Computed values

Within DFT (r2SCAN), cubic Ca3PCl3 is found to have a formation energy of -2.30 eV/atom.
Within vdW-DF3-opt2, B5PAs3Sb [R3m] is found to have a formation energy of 0.06 eV/atom.